Simulation summary

Compound  Symmetry  System  Functional  Result
rhombohedral Pd₂Te₃  R3̄  point defect V_Pd⁰ (8-fold site), calculated in a cell of 40 atoms  r²SCAN+SOC  density of states within about 0.4 eV of the Fermi level 0.502 states/eV per atom
monoclinic Sc₅SiSeS₃  Cm  -  HSE12s  density of states within about 0.4 eV of the Fermi level 0.350 states/eV per atom; energy of mixing from Sc5SiSe4 and Sc5SiS4 in the I4/m structure 8.215 meV/atom
rhombohedral NiCoHf₂Si₂  R3m  point defect V_Co⁰, calculated in a cell of 24 atoms  LDA  density of states within about 0.4 eV of the Fermi level 0.796 states/eV per atom; net spin moment of the cell 0.001 μB; largest spin moment on one atom 0.000 μB
LaYZnAl  F-43m  neutral Al-on-Y antisite, 32-atom cell  HSE  density of states within about 0.4 eV of the Fermi level 0.558 states/eV per atom
Pt2Ni3CuAl6  Amm2  -  HSE  density of states within about 0.4 eV of the Fermi level 0.229 states/eV per atom
tetragonal GaAgV  P4/nmm  point defect Cr_V, sublattice concentration 1/8  HSE  density of states within about 0.4 eV of the Fermi level 0.327 states/eV per atom
tetragonal Cu₂AgY₅  I4/mcm  point defect V_Cu⁰, calculated in a cell of 32 atoms  r²SCAN  density of states within about 0.4 eV of the Fermi level 1.133 states/eV per atom
rhombohedral Sc₇CBr₁₂  R3  point defect I_Br (site 3 of 4), sublattice concentration 1/24  r²SCAN  density of states within about 0.4 eV of the Fermi level 0.388 states/eV per atom
tetragonal Pd₃ScMg₂  P4/mmm  point defect V_Mg⁰, calculated in a cell of 48 atoms  GGA-PBEsol  density of states within about 0.4 eV of the Fermi level 0.437 states/eV per atom
hexagonal W₂N₃ (ditungsten trinitride)  P6₃/mmc  point defect C_N (3-fold site), sublattice concentration 1/24  optB88-vdW  density of states within about 0.4 eV of the Fermi level 0.400 states/eV per atom
trigonal Mo₆Nb₂CN₇  P3m1  -  r²SCAN  density of states within about 0.4 eV of the Fermi level 0.313 states/eV per atom
orthorhombic IrTa  Pmma  -  vdW-DF-cx  density of states within about 0.4 eV of the Fermi level 0.776 states/eV per atom